baddeleyite-type hafnium(IV) oxide, nearest-neighbor S_O–Sr_Hf pair / HSE06 hybrid DFT (remark: S_O–Sr_Hf(+4) may not be converged; the host may rearrange around Sr_Hf(0)) / binding energy (positive if they attract) (S_O(+4) + Sr_Hf(0) → S_O–Sr_Hf(+4)): 3.73 eV